Ru2Ca2NaSi2 in I4/mmm; DFT-r2SCAN; incompressibility: 42 GPa
Pb2O5Se in C2/m; r2SCAN+rVV10; net spin moment: 0.00 μ_B/atom
RuInCa2O6 in C2/m; DFT-r2SCAN; average volume per atom: 12.3 Å³/atom
PdI2Br in C2; r2SCAN+rVV10; formation energy from the elements: -0.24 eV atom⁻¹
Gd2CF2 in P-3m1; DFT-HSE06; net spin moment: 0.00 μ_B/atom
cobalt pyroborate (Co2B2O5) in P-1; r2SCAN+U+rVV10; formation energy from the elements: -2.04 eV atom⁻¹
FeLiP in P4/nmm; DFT-r2SCAN; net spin moment: 0.00 μ_B/atom
ScAcO3 in Pnma; DFT-r2SCAN; average volume per atom: 13.9 Å³/atom
LaRhSb in Pnma; DFT-r2SCAN; density: 8.56 g/cm³; formation energy ΔE_cp relative to the most competing phases: -13 meV per atom; crystal binding energy relative to isolated atoms: 5.07 eV atom⁻¹; N(E_F): 0.751 per eV per atom
VAgLi2O4 in I-42m; r2SCAN+rVV10; net spin moment: 0.00 μ_B/atom
Zn7Ag2Ca9 in P2/m; DFT-r2SCAN; density: 3.35 g/cm³; crystal binding energy relative to isolated atoms: 2.14 eV atom⁻¹; N(E_F): 0.691 per eV per atom
Ti6Ca6GeF40 in P1; r2SCAN+U; formation energy from the elements: -3.77 eV atom⁻¹
AcTlTe2 in R-3m; HSEsol; net spin moment: 0.00 μ_B/atom
MgEu in Pm-3m; DFT-PBE; average volume per atom: 32.2 Å³/atom
RhLiSiO4 in P4122; DFT-r2SCAN; average volume per atom: 9.3 Å³/atom
Ag2Sr3H9 in P-3m1; DFT-PBEsol; formation energy from the elements: -0.31 eV atom⁻¹